* YbHOSe (P21/m): EV93 (remark: 4f levels left out) computed energy gap 2.67 eV
* Sn4Pd8CaSr (I422): r2SCAN meta-GGA enthalpy of formation -0.68 eV per atom